Task: estimate the DFT-PBEsol result for Ni$_3$CoPt$_4$ (space group C2/m).
Answer: formation energy per atom -0.09 eV atom⁻¹

Q: What does PET-OMat-S (machine-learned potential) give for PtPdCd4 (space group P4/mmm) (remark: without LO-TO splitting)?
A: The highest phonon wavenumber at q = 0 (without LO–TO splitting) is 151 cm⁻¹.

Task: estimate the SevenNet-0 (machine-learned potential) result for CrOs3Al2 (space group Cmmm) (remark: without LO-TO splitting).
Answer: highest phonon wavenumber at q = 0 (without LO–TO splitting) 310 cm⁻¹

Task: estimate the DFT (LDA) result for RbK2P (space group Pm-3m, cubic) (remark: doubtful: it includes the strain energy of another functional's geometry).
Answer: formation energy per atom -0.05 eV atom⁻¹